We ran r2SCAN meta-GGA on a (101) slab of AlBCu2O4 (space group I-4, #82) and found that its specific surface energy is 0.74 J m⁻².